We ran LDA on Ba2SrCaO4 (space group P4/mmm) (remark: doubtful: the cell and its end members may not have kept one structure) and found that its Sr3CaO4–Ba3CaO4 mixing energy (Pm-3m endmembers as reference) is 35.19 meV/atom.